We ran optB88-vdW on Ge2 Mo1 Ni2 Pd1 (space group P4mm) (remark: doubtful: it includes the strain energy of another functional's geometry) and found that its ΔH_f is -0.14 eV atom⁻¹.